Compound; Symmetry; Case; Method; Remark; Result
gas-phase ion-pair formation e⁻ + MoO2H(iPr-amd) → MoO2H⁻ + iPr-amd⁺ (rearranged) + e⁻; -; iPr-amd: N,N'-diisopropylacetamidinato; ωB97M-V//ωB97X-D3(BJ); not checked against measurements; thermochemical reaction threshold ΔE(0 K) 7.78 eV
bare Cu2O(111); -; "C atom (in C3H9Si; bonded to 3 H and Si; one of 3 alike) of reacted SiHMe3 (split into C3H9Si (on O) and OH (with O from the slab, with no bond to the surface)), coverage 0.81 per nm²"; r2SCAN on r2SCAN+rVV10 geometries; "another termination may be more stable; the surface is metastable, as it has a lower form; includes a rearrangement of the slab; other products may be lower"; "atoms-in-molecules (AIM) charge on C in the ground state -0.80 e; Bader charge of C with the core hole (hole charge included) -1.43 e; ΔN_Bader of the adsorbate (core-hole state minus ground state, overestimates charge transfer) 0.11; highest minus lowest initial-state C 1s core-level shift (CLS) among like atoms 0.18 eV"
In2O3 (bixbyite), (111) surface, no adsorbates; -; ligand transfer O* + SiF4 → O-SiF3* + F*, which hands F to a top In atom (originally bonded to 5 O), lateral cell area of 1.78 nm²; RPBE//r2SCAN+rVV10; "not checked against measurements; a higher saddle may lie on the way; the ligand ends on another atom; the saddle covers only a later part of the step; the saddle covers only part of the step"; activation barrier in the reverse direction 0.99 eV
the reaction HCOOH* → HCO* + OH* on Ru(0001) precovered with 1.9 (MeCp) per nm²; -; 1.59 nm² cell; RPBE//rev-vdW-DF2; -; E_a from the adsorbed reactant 0.52 eV
amorphous In-Zn-O with In:Zn = 5:1; -; "In atom (bonded to 4 O and 1 H; to 5 O without the defect; 2.37 Å from the defect) at an O vacancy with one H 2.1 Å away (charge -1; as H on metal; the missing O was bonded to 3 In; the metals nearest to the vacant site are In at 1.7 Å, In at 1.8 Å, In at 2.2 Å, In at 3.6 Å and In at 3.9 Å)"; LAK on r2SCAN geometries; "such values missed their lab check, which had only other elements; a learned potential made the glass; the structure isn't a minimum in HSE06; metals trap two of the electrons, and in HSE06 such forms are almost never as stable as charge +1"; C_Q(¹¹⁵In) -342 MHz
4H-carborundum; P63mc, hexagonal; Ru in an interstitial position, spin-polarized, total moment 0 μB at charge state 0 and 1 μB at charge state -1; r2SCAN meta-GGA; "one charge is never the lowest (negative U); such values missed their lab check"; "E_rel (q = 0, from the q = -1 geometry) 0.44 eV; S (q = 0, from the q = -1 geometry) 14; effective phonon energy at charge 0, 0/-1 configuration coordinate 27 meV; E_rel (q = -1, from the q = 0 geometry) 0.76 eV; S (q = -1, from the q = 0 geometry) 19; effective phonon energy at charge -1, 0/-1 configuration coordinate 36 meV"
HfZrO4; Pc; N on O's site, on the O site with 2 Hf + 1 Zr neighbours at a mean 2.11 Å, net spin 1 μB at charge +2 and 0 μB at charge +1, in a metastable form at charge +2; r2SCAN meta-GGA; "the host also self-traps holes; such energies were too low in their lab check"; E_opt (vertical), hole photoionization to the valence band from charge +2 2.16 eV
gaseous Zn(OtBu); -; name: (tert-butoxo)zinc; binary-encounter-Bethe (BEB) theory on G0W0 levels//ωB97X-D3(BJ); this method missed its lab check; σ_max (total electron-impact ionization) 16.7 Å²
clean InAs (110) facet; -; "reaction H2Se(g) → SeH* + H* (dissociative adsorption; SeH goes to the In atom and H to the As atom) at two bonded surface atoms (bare In and bare As), 1.57 nm² slab cell"; rev-vdW-DF2//r2SCAN+rVV10; not checked against measurements; "reactant adsorption energy (negative if bound) -0.74 eV; energy of the product relative to the separated reactants -0.92 eV"
Si(100)-p(2×2) (clean, buckled dimers); -; "Ru atom (in O4Ru; bonded to 4 O) of reacted RuO4 (inserted into a surface Si-Si bond), areal coverage of 0.85 per square nanometer"; r2SCAN on r2SCAN+rVV10 geometries; "other products may be lower; less sure, as electrons probably drifted into a level that the hole pulls down"; "Bader charge of Ru with the core hole (hole charge included) 0.79 e; spin moment on the ruthenium atom in the core-hole final state 0.59 Bohr magnetons; ΔN_Bader of the adsorbate (core-hole state minus ground state, overestimates charge transfer) 0.91"
hexagonal niobium disilicide; P6222, hexagonal; substitutional Mn impurity at the Nb site; RPBE on r2SCAN geometries; -; local magnetic moment on Mn 1.72 Bohr magnetons
amorphous Ga-Zn oxide (Ga:Zn = 5:1); -; "O atom (bonded to 2 Ga and 2 Zn; to 2 Ga and 1 Zn without the defect; 3.91 Å from the defect) at interstitial H (charge -1; as a hydroxyl; nearest metals Zn at 2.5 Å, Ga at 2.5 Å, Zn at 2.6 Å, Ga at 2.8 Å and Ga at 3.0 Å)"; r2SCAN meta-GGA; "not checked against measurements; a learned potential made the glass; metals trap two of the electrons; without the cell's charged background, about 0.2 eV higher per unit of positive charge; with the core hole its sign may differ"; "O 1s binding energy shift in the initial-state approximation, relative to the O mean in the pristine film 0.53 eV; initial-state ΔBE(O 1s) vs. the same atom without the defect 0.80 eV"
hexagonal molybdenum monophosphide; P-6m2, hexagonal; substrate-free layer, 0.65 nm thick, parallel to the (11-20) plane, slab of 4 atomic layers, ordered F adlayer (5.6 atoms/nm²) on the top surface; RPBE on rescaled r2SCAN geometries; this method missed its lab check on elements' work functions; work function Φ averaged over both faces 5.20 eV
aqueous-phase oxidation of the Ge-Ge bond of Ge(GeH3)(SiH3)(OH)-GeH3 (SiGe cluster model) by PAA; -; microsolvated by 3 additional waters, 1 mol/L etchant, concerted oxidation; PBE0-D3(BJ)/SMD//B3LYP-D4; "this method missed its lab check; ωB97M-V's barriers for Ge and SiGe are far above those from measured etch rates"; log10 of the pseudo-first-order Eyring rate constant per bond in s⁻¹ at 25 °C and 1 mol/L etchant -6.0
wurtzite ZnS with Ca on 33.3% of the cation sites; -; stress-free, one quasi-random Zn32Ca16S48 cell; r2SCAN+rVV10; -; "mean q_B(Zn) 0.96 e; mean q_B(Ca) 1.51 e; mean q_B(S) -1.14 e"
amorphous HfO2 on amorphous InGaZn4O7; -; "O atom (bonded to 1 H at 0.99 Å and 3 Hf at 2.14 to 2.40 Å; bonded to the added H; 2.6 Å into the amorphous HfO2 from the interface) at interstitial H (charge +1; 1.8 Å into the amorphous HfO2 from the interface) in a stack"; r2SCAN ΔSCF on HSE06 geometries; "atoms' shifts narrowly missed their lab check; one small model of the interface"; ΔE_B(O 1s) referenced to the average line position inside the a-HfO2 layer without the defect 1.84 eV
InP (F-43m) with Zr replacing 3.12% of the In atoms (6.1×10²⁰ cm⁻³); -; periodic neutral dopants, r2SCAN+rVV10 lattice of the undoped material, dopant site symmetry -42m, SOC not included; TASK on r2SCAN geometries; "the same calculation in HSE06 missed its lab check; another form is close in energy, and other methods may prefer it; other states lie between the host-like edges"; calculated E_g(doped) − E_g(undoped), taken between host-like band edges 0.143 eV
Al(N(CH3)2)3 adsorbed on Al/Ni-terminated NiAl(110) precovered with 21.9 Ni per nm²; -; simulation cell of 1.64 nm² in the surface plane; rev-vdW-DF2; "this method missed its lab check on clean surfaces; the program warned about an electronic state"; "adsorption energy E_ads (negative = bound) -3.59 eV; ΔΔE_ads vs. clean surface (positive = weaker binding) -1.02 eV"
reaction Al(N(CH3)2)2(iPr-amd)* → Al(N(CH3)2)2* + iPr-amd* on Al/Cu-terminated η2-CuAl(001) (axes b < c < a); -; iPr-amd: N,N'-diisopropylacetamidinate; harmonic transition-state theory on optB88-vdW//rev-vdW-DF2; "the same calculation in rev-vdW-DF2 missed its lab check on barriers; DFT didn't follow the whole path"; "log10 k_f(200 °C) in s⁻¹ -1.2; log10 k_f(300 °C) in s⁻¹ 1.1; log10 k_f(400 °C) in s⁻¹ 2.6; log10 of the reverse reaction rate per site in s⁻¹ at unit coverages and 300 °C -5.4; log10 γ at 300 °C, γ = reaction probability per gas-surface collision 0.0"
In-Ga-Zn oxide (amorphous, 3:2:1 metal atomic ratio); -; "O atom (bonded to 1 In, 1 Ga and 1 Zn; 3.17 Å from the defect) at an O vacancy (charge 0; the missing O was bonded to 1 In, 1 Ga and 1 Zn; nearest metals Zn at 1.5 Å, Ga at 1.7 Å, In at 2.5 Å, In at 3.1 Å and Ga at 3.4 Å)"; HSE06 on r2SCAN geometries; "such values missed their lab check; a learned potential made the glass"; C_Q (e²qQ/h) of ¹⁷O 5.12 MHz
m-ZrO2 (111) slab in vacuum (P21/c, 6 cation layers); -; no adsorbates, 1 Ti_Zr per 49 Å² supercell, dopants in the mid-film layers; PBEsol on r2SCAN+rVV10 geometries; not checked against measurements; "E_sol (from rutile TiO2, releasing m-ZrO2) 0.302 eV per Ti; abs. change in face-to-face E_vac offset (doped vs. undoped) 0.18 eV"
Ge dangling bond backed by two Si and one Ge near the interface of SiO2 on relaxed Si0.25Ge0.75(001); -; 1.4 Å into the Si0.25Ge0.75 from interface 1, total charge 0, reaction: Ge• + NH3 → Ge-NH2 + H; HISS; "one path at one site in one model; the bonds that change differ from those named; the released atom ends up bonded, not free; an end point may not be fully relaxed; the path dips below its start; the products have a lower arrangement; not checked against measurements"; reaction energy 0.61 eV
a-Al2O3/a-InGaZnO4 stack; -; "O atom (bonded to 1 Al at 1.76 Å and 2 In at 2.00 to 2.15 Å; 4.5 Å from the defect's centre; 2.0 Å into the amorphous InGaZnO4 from the interface) at an O vacancy with added 2 Cl (charge +2; 1.2 Å into the amorphous InGaZnO4 from the interface) in a stack"; HSE06 ΔSCF; "atoms' shifts narrowly missed their lab check; one small model of the interface; includes a wider rearrangement of the stack"; O 1s chemical shift relative to the same atom in the absence of the defect 0.85 eV
a-Ta2O5 surface, OH coverage 4.7 nm⁻²; -; "reaction O-Hf(C5H5)(NMe2)2* + H2O → O-Hf(C5H5)(NMe2)(OH)* + HNMe2 (co-reactant's ligand exchange; following O-H* + HfCp(NMe2)3 → O-Hf(C5H5)(NMe2)2* + HNMe2; the grafted Hf is bonded to one O of the surface), 1.27 nm² slab cell"; HSE06-D3(BJ)//r2SCAN+rVV10; "r2SCAN+rVV10 missed its lab check on barriers; a higher saddle may lie on the way; a lower path may exist; one patch of a glass that a learned potential made; other bonds change too; the barrier may be largely the molecule's release from another site; the path ends above the lowest product, and the step's own rise may be far lower; the starting surface has a lower form"; overall energy barrier including desorption (largest rise from any state to a later one) 1.24 eV
monoclinic zirconium oxide; -; substitutional Ca impurity at the Zr site paired with a substitutional Ti impurity at the Zr site, charge -1, spin 1/2, about C1 symmetry, nucleus: O with 3 Zr at 2.05 to 2.18 Å, 2.76 Å from the atom with the most spin; PBEsol on HSE06 geometries; this charge is never the stable one; "¹⁷O hyperfine coupling (A_xx + A_yy + A_zz)/3 -1.86 MHz; axial component of the ¹⁷O hyperfine tensor, (A∥ − A_iso)/2 -4.25 MHz; oxygen-17 quadrupole coupling constant (QCC) -0.49 MHz; site spin magnetisation (Voronoi-cell integration) 0.026 electrons"
HfO2 on (001) silicon; -; "Si dangling bond (backed by two Si and one O) with added OH (charge 0; 0.4 Å into the amorphous HfO2 from the interface; nearest its centre are O at 0.5 Å, H at 1.0 Å and Si at 1.3 Å) in a stack"; PBEsol on HSE06 geometries; "atoms' shifts narrowly missed their lab check; one small model of the interface"; "defect-induced initial-state Si 2p core-level shift for one atom 1.3 Å from the defect center 0.28 eV; defect-induced initial-state O 1s core-level shift for one atom 2.4 Å from the defect center -0.04 eV; defect-induced initial-state O 1s core-level shift for one atom 2.7 Å from the defect center 0.19 eV; defect-induced initial-state Si 2p core-level shift for one atom 2.8 Å from the defect center -0.14 eV; defect-induced initial-state O 1s core-level shift for one atom 2.9 Å from the defect center 0.05 eV; defect-induced initial-state Si 2p core-level shift for one atom 3.2 Å from the defect center -0.02 eV"
hydrogen-covered Si(001) (2×1 reconstruction, lateral strain −3.0%); -; neutral Al atom on Si's site, periodic cell with a 2.22 nm² cross section; r2SCAN+rVV10; -; "mean length of the Al atom's bonds to the host (in the sixth atomic layer) 2.39 Å; mean length of the Al atom's bonds to the host (in the ninth atomic layer) 2.40 Å; mean length of the Al atom's bonds to the host (in the top atomic layer, without that site's H) 2.39 Å"
trigonal tantalum heminitride; P-3m1, trigonal; suspended 1.02 nm diameter [0001]-oriented nanowire, 30-atom Ta20N10 repeat unit; r2SCAN meta-GGA; -; "proportion of bulk bonds up to 2.61 Å long missing from the unrelaxed as-cut structure 22 %; share of atoms with fewer nearest neighbours than in the bulk (ideal cut) 53 %"
hydrogen-passivated Ge(100)-2×1 surface with a single H on every dimer atom; -; "N atom (in C9H17N2Zr; bonded to 2 C and Zr; one of 2 alike) of the adsorbed product of the step Ge-H* + ZrCp(NMe2)3 → Ge-Zr(C5H5)(NMe2)2* + HNMe2, areal coverage of 0.78 per square nanometer"; HSE06 ΔSCF on r2SCAN+rVV10 geometries; "not checked against measurements; the product may have lower forms"; N 1s CLS relative to gas-phase ZrCp(NMe2)3 reference (N bonded to 2 C and Zr, mean over 3 atoms) -0.13 eV
aqueous scission of the zirconium–oxygen bond in Zr(OH)F2-OZr(OH)3 (a molecular model for ZrO2) by HF in the presence of H3O⁺; -; explicit solvation by 3 extra waters, 1 molar etchant in preassociated form, bond from metal to entering group formed first; ωB97M-V/SMD//B3LYP-D4; "this method missed its lab check; the metal has fewer neighbors than in many solids, so may react far more easily than its film; the metal may hold too few waters; ωB97M-V's barriers on metals are below measured ones; forms with a further bridge, which can be much lower, were left out"; "gas-phase electronic contribution to the activation free energy at 25 °C 142.0 kJ/mol; ΔΔG‡_solv (continuum model, 25 °C) -90.6 kJ/mol; ZPE correction to the activation free energy at 25 °C -0.8 kJ/mol; thermal enthalpy contribution to ΔG‡ at 25 °C -2.1 kJ/mol; −TΔS‡ at 25 °C 6.4 kJ/mol"
gas-phase dissociative electron attachment e⁻ + TiCl3(Me-amd) → TiCl2(Me-amd)⁻ + Cl; -; Me-amd: N,N'-dimethylacetamidinato; ωB97M-V//ωB97X-D3(BJ); "not checked against measurements; far from the other functionals"; thermochemical reaction threshold ΔE(0 K) 2.31 eV
monoclinic gallia; -; substitutional Li impurity at the Ga site paired with a substitutional S impurity at the O site, charge -1, spin 1/2, on the Ga site with 4 O at a mean 1.84 Å and the O site with 3 Ga at a mean 1.91 Å, about Cs symmetry, nucleus: O with 2 Ga at 1.79 to 1.84 Å and 1 Li at 1.82 Å, 2.86 Å from the atom with the most spin, mean of 2 alike; HSE06 hybrid DFT; this charge is never the stable one; "smallest-magnitude principal value of the ¹⁷O hyperfine tensor -9.30 MHz; intermediate-magnitude principal value of the ¹⁷O hyperfine tensor -9.41 MHz; largest-magnitude principal value of the ¹⁷O hyperfine tensor -40.2 MHz; core-polarization contribution to the ¹⁷O isotropic hyperfine coupling constant 8.45 MHz"